First-principles data

We ran r2SCAN + spin-orbit coupling on electrons in SrB2O4 [Pbcn] and found that its S (900 K, doping 1e+18 cm⁻³) is -556 μV/K, its S (900 K, doping 1e+19 cm⁻³) is -359 μV/K and its S (900 K, doping 1e+20 cm⁻³) is -172 μV/K.